Calculated properties

crystal & space group & method & result \\
\hline
Rb₂MoI₅Br & Fmm2 & r2SCAN+U+rVV10 & enthalpy of formation -1.00 eV/atom \\
Nb2Pd9In & P4/mmm & r2SCAN meta-GGA & 11 component of the elastic stiffness tensor in Voigt notation 270 GPa; 12 component of the elastic stiffness tensor in Voigt notation 155 GPa; 13 component of the elastic stiffness tensor in Voigt notation 150 GPa; 33 component of the elastic stiffness tensor in Voigt notation 256 GPa; 44 component of the elastic stiffness tensor in Voigt notation 82.9 GPa; 66 component of the elastic stiffness tensor in Voigt notation 101 GPa \\